Simulation summary

formula & symmetry & theory & volume per atom [Å³ per atom] \\
\hline
LiAl7 & P-6m2 & PBEsol & 16.3 \\